Computed values

MgCdZnTe3 (space group Imm2, no. 44), (100) facet, 8.9 Å film; HSEsol+SOC (remark: doubtful: it includes the strain energy of another functional's geometry); surface energy 0.32 J/m2
ScNbGe (space group I4/mmm, no. 139), (001) facet, 7.4 Å film; r2SCAN meta-GGA; surface energy 1.00 J/m2
L10 VPt, (110) facet, 17.0 Å film; DFT (PBEsol); surface energy 2.98 J/m2
Y2BiTe (space group R-3m), (11-20) surface, 4.4 Å film; r2SCAN meta-GGA; surface energy 0.78 J/m2